First-principles data

An ordered monolayer of the alcohol C4H10O (R-OH → RO* + H*, R = butyl, H* on a surface anion) on (-111) face of bare monoclinic HfO2 (4.58 molecules per nm², 2 per cell) was studied in rev-vdW-DF2 (remark: protons moved, so the layer isn't quite the equation's product), where its no. of gauche bonds in tails equals 0 per cell, its avg. no. of bonds to substrate equals 1 per molecule and its mean bonding distance between oxygen in the molecule and hafnium in the surface equals 2.20 Å.

Within rev-vdW-DF2, an ordered monolayer of the sulfonic acid C12H26O3S (R-SO3H → RSO3* + H*, R = dodecyl, H* on a surface anion) on (-111) face of bare monoclinic ZrO2 (4.51 molecules per nm², 2 per cell) is found to have a no. of gauche bonds in tails of 0 per cell, an avg. no. of bonds to substrate of 1.5 per molecule and a mean bonding distance between oxygen in the molecule and zirconium in the surface of 2.20 Å.

An ordered monolayer of the phosphonic acid C11H25O4P (R-PO(OH)2 → RPO3H* + H*, R = 11-hydroxyundecyl, H* on a surface anion) on clean Cu2O(111) surface (3.23 molecules per nm², 1 per cell) was studied in rev-vdW-DF2 (remark: a non-stoichiometric surface may be more stable; includes a rearrangement of the surface), where its no. of gauche bonds in tails equals 0 per cell, its avg. no. of bonds to substrate equals 1 per molecule and its length of the bond between the molecule's oxygen atom and the surface copper atom equals 1.85 Å.

Within rev-vdW-DF2, an ordered monolayer of the carboxylic acid C9H18O2 (R-COOH → RCOO* + H*, R = octyl, H* on a surface anion) on pristine anatase TiO2(101) (2.58 molecules per nm², 1 per cell) is found to have a no. of gauche bonds in tails of 0 per cell, an avg. no. of bonds to substrate of 2 per molecule and a mean bonding distance between oxygen in the molecule and titanium in the surface of 2.07 Å.

An ordered monolayer of the amine C8H19N (R-NH2 → RNH2*, R = octyl) on bare (0001) surface of α-Al2O3 (3.41 molecules per nm², 2 per cell) was studied in rev-vdW-DF2, where its no. of gauche bonds in tails equals 0 per cell, its avg. no. of bonds to substrate equals 1 per molecule and its mean bonding distance between nitrogen in the molecule and aluminum in the surface equals 2.00 Å.

An ordered monolayer of the thiol C10H5F17S (R-SH → RS* + ½ H2, R = 1H,1H,2H,2H-perfluorodecyl) on clean W(110) (3.54 molecules per nm², 1 per cell) was studied in rev-vdW-DF2, where its no. of gauche bonds in tails equals 0 per cell, its avg. no. of bonds to substrate equals 3 per molecule and its mean bonding distance between sulfur in the molecule and tungsten in the surface equals 2.47 Å.

Within rev-vdW-DF2, an ordered monolayer of the phosphonic acid C8H19O3P (R-PO(OH)2 → RPO3H* + ½ H2, R = octyl) on clean Mo(110) (4.09 molecules per nm², 2 per cell) is found to have a no. of gauche bonds in tails of 0 per cell, an avg. no. of bonds to substrate of 3.5 per molecule and a mean bonding distance between oxygen in the molecule and molybdenum in the surface of 2.30 Å.

An ordered monolayer of the thiol C12H26S (R-SH → RS* + H*, R = dodecyl, H* on a surface anion) on bare rutile SnO2(110) (4.66 molecules per nm², 2 per cell) was studied in rev-vdW-DF2 (remark: sensitive to the slab's thickness; the slab's gap closes, so charge may pass between its sides), where its no. of gauche bonds in tails equals 0 per cell, its avg. no. of bonds to substrate equals 1 per molecule and its mean bonding distance between sulfur in the molecule and tin in the surface equals 2.55 Å.

An ordered monolayer of the phosphonic acid C18H39O3P (R-PO(OH)2 → RPO3* + H2, R = octadecyl) on clean Cu(111) (4.55 molecules per nm², 1 per cell) was studied in rev-vdW-DF2, where its no. of gauche bonds in tails equals 0 per cell, its avg. no. of bonds to substrate equals 6 per molecule and its mean bonding distance between oxygen in the molecule and copper in the surface equals 2.10 Å.

Within rev-vdW-DF2, an ordered monolayer of the phosphonic acid C12H27O3P (R-PO(OH)2 → RPO3H* + ½ H2, R = dodecyl) on bare Co(0001) (4.76 molecules per nm², 1 per cell) is found to have a no. of gauche bonds in tails of 0 per cell, an avg. no. of bonds to substrate of 3 per molecule and a mean bonding distance between oxygen in the molecule and cobalt in the surface of 2.15 Å.

Within rev-vdW-DF2, an ordered monolayer of the silanetriol C6H7F9O3Si (O-H* + R-Si(OH)3 → O-Si(OH)2R* + H2O, R = 1H,1H,2H,2H-perfluorohexyl) on silanol-terminated (101) alpha-cristobalite SiO2 with 4.9 Q³ Si-OH sites per nm² (2.45 molecules per nm², 1 per cell) (remark: the silanes aren't cross-linked) is found to have a no. of gauche bonds in tails of 0 per cell, an avg. no. of bonds to substrate of 1 per molecule and a length of the bond between the molecule's silicon atom and the surface oxygen atom of 1.66 Å.

Within rev-vdW-DF2, an ordered monolayer of the phosphonic acid C8H19O3P (R-PO(OH)2 → RPO3H* + ½ H2, R = octyl) on clean TiN(100) surface (3.74 molecules per nm², 1 per cell) is found to have a no. of gauche bonds in tails of 0 per cell, an avg. no. of bonds to substrate of 2 per molecule and a mean bonding distance between oxygen in the molecule and titanium in the surface of 2.07 Å.

Within rev-vdW-DF2, an ordered monolayer of the carboxylic acid C13H26O2 (R-COOH → RCOO* + H*, R = dodecyl, H* on a surface anion) on (001) face of bare monoclinic WO3 (1.84 molecules per nm², 1 per cell) (remark: protons moved, so the layer isn't quite the equation's product) is found to have a no. of gauche bonds in tails of 0 per cell, an avg. no. of bonds to substrate of 1 per molecule and a length of the bond between the molecule's oxygen atom and the surface tungsten atom of 2.17 Å.

An ordered monolayer of the alcohol C4H10O (R-OH → RO* + ½ H2, R = butyl) on bare Ru(0001) (5.29 molecules per nm², 1 per cell) was studied in rev-vdW-DF2, where its no. of gauche bonds in tails equals 0 per cell, its avg. no. of bonds to substrate equals 3 per molecule and its mean bonding distance between oxygen in the molecule and ruthenium in the surface equals 2.18 Å.

An ordered monolayer of the alkyne C6H10 (Si-H* + R-C≡CH → Si-CH=CHR*, R = butyl) on H–Si(111) (one H on each surface Si) (3.91 molecules per nm², 2 per cell) was studied in rev-vdW-DF2, where its no. of gauche bonds in tails equals 0 per cell, its avg. no. of bonds to substrate equals 1 per molecule and its mean bonding distance between carbon in the molecule and silicon in the surface equals 1.88 Å.

Within rev-vdW-DF2, an ordered monolayer of the carboxylic acid C19H38O2 (R-COOH → RCOO* + ½ H2, R = octadecyl) on clean Au(111) (4.58 molecules per nm², 1 per cell) (remark: without the herringbone reconstruction) is found to have a no. of gauche bonds in tails of 0 per cell, an avg. no. of bonds to substrate of 2 per molecule and a mean bonding distance between oxygen in the molecule and gold in the surface of 2.23 Å.

Within rev-vdW-DF2, an ordered monolayer of the phosphonic acid C12H27O3P (R-PO(OH)2 → RPO3H* + ½ H2, R = dodecyl) on bare Ir(111) (5.24 molecules per nm², 1 per cell) is found to have a no. of gauche bonds in tails of 0 per cell, an avg. no. of bonds to substrate of 2 per molecule and a mean bonding distance between oxygen in the molecule and iridium in the surface of 2.16 Å.

An ordered monolayer of the phosphonic acid C12H27O3P (R-PO(OH)2 → RPO3* + H2, R = dodecyl) on bare Ta(110) (5.21 molecules per nm², 2 per cell) was studied in rev-vdW-DF2, where its no. of gauche bonds in tails equals 0 per cell, its avg. no. of bonds to substrate equals 5.5 per molecule and its mean bonding distance between oxygen in the molecule and tantalum in the surface equals 2.30 Å.